Calculations on tetragonal RbPo$_2$ [I4/mmm, #139] with r²SCAN+rVV10 yield a magnetic moment per atom of 0.00 μB per atom. Calculations on 4H-PbI2 [P63mc] with optB86b-vdW yield a magnetic moment per atom of 0.00 μB per atom. With PBEsol, we obtain for cubic Li$_2$HgAl [F-43m, #216] a magnetic moment per atom of 0.00 μB per atom. With PBEsol, we obtain for cubic IrPtP [F-43m, #216] a magnetic moment per atom of 0.00 μB per atom. With r2SCAN, we obtain for cubic La$_2$C$_3$ [I-43d, #220] a magnetic moment per atom of 0.00 μB per atom. Calculations on Cs3AgPb9 [P-62m] with r2SCAN yield a magnetic moment per atom of 0.00 μB per atom. Calculations on orthorhombic HfNbWN$_5$ [Cmc2$_1$, #36] with r2SCAN yield a magnetic moment per atom of 0.00 μB per atom. Calculations on trigonal Ca$_2$H$_2$Br [P-3m1, #164] with LDA yield a magnetic moment per atom of 0.00 μB per atom. With r2SCAN, we obtain for tetragonal ThAu$_2$Al$_2$ [P4/nmm, #129] a magnetic moment per atom of 0.00 μB per atom. With PBEsol, we obtain for rhombohedral HgTi$_2$Si$_2$N$_5$ [R-3m, #166] a magnetic moment per atom of 0.00 μB per atom. Calculations on LiNbO3-type ZnSnO$_3$ [R3c, #161] with HSE06 yield a magnetic moment per atom of 0.00 μB per atom. Calculations on ScOCl [R-3m] with vdW-DF3-opt2 yield a magnetic moment per atom of 0.00 μB per atom. With r2SCAN, we obtain for trigonal MgAgAlSb$_2$ [P3m1, #156] a magnetic moment per atom of 0.00 μB per atom. Calculations on Cs4Pb4Cl3F9 [P4mm] with r2SCAN yield a magnetic moment per atom of 0.00 μB per atom. Calculations on monoclinic In$_2$Se$_3$ [C2, #5] with HSE06+D3 yield a magnetic moment per atom of 0.00 μB per atom. With r2SCAN, we obtain for tetragonal CaCu$_4$P$_2$ [P4$_2$/mnm, #136] a magnetic moment per atom of 0.00 μB per atom. With PBE, we obtain for rhombohedral Li$_5$Ru$_2$Al$_4$ [R-3m, #166] a magnetic moment per atom of 0.00 μB per atom. Calculations on orthorhombic TlCuHfS$_3$ [Cmcm, #63] with r²SCAN+rVV10 yield a magnetic moment per atom of 0.00 μB per atom. Calculations on trigonal Li$_2$ZrN$_2$ [P-3m1, #164] with HSE06 yield a magnetic moment per atom of 0.00 μB per atom. With r2SCAN, we obtain for Na4ZrTi4O12 [P-3] a magnetic moment per atom of 0.00 μB per atom. With r²SCAN+rVV10, we obtain for rhombohedral TlPbCl$_3$ [R3c, #161] a magnetic moment per atom of 0.00 μB per atom. Calculations on orthorhombic SbSeBr [Pnma, #62] with r²SCAN+D4 yield a magnetic moment per atom of 0.00 μB per atom. Calculations on rhombohedral K$_4$Po$_3$ [R-3m, #166] with r²SCAN+rVV10 yield a magnetic moment per atom of 0.00 μB per atom. Calculations on α-NaVO$_3$ with r²SCAN+rVV10 yield a magnetic moment per atom of 0.00 μB per atom. Calculations on rhombohedral Ba$_2$AsCl [R-3m, #166] with r²SCAN+rVV10 yield a magnetic moment per atom of 0.00 μB per atom. With r2SCAN, we obtain for Al(H2PO2)3 [R-3] a magnetic moment per atom of 0.00 μB per atom. Calculations on RbNaSnO3 [C2/c] with r²SCAN+rVV10 yield a magnetic moment per atom of 0.00 μB per atom. With BEEF-vdW, we obtain for Ca3InAs3 [Cm] a magnetic moment per atom of 0.00 μB per atom. With r2SCAN, we obtain for tetragonal TaAl$_2$Si [I4/mmm, #139] a magnetic moment per atom of 0.00 μB per atom. With r2SCAN, we obtain for hexagonal V$_3$CrP$_4$ [P-6m2, #187] a magnetic moment per atom of 0.00 μB per atom. Calculations on Ca2AuGe [Fm-3m] with r2SCAN yield a magnetic moment per atom of 0.00 μB per atom. With r2SCAN, we obtain for Cu2Al3 [P-3m1] a magnetic moment per atom of 0.00 μB per atom.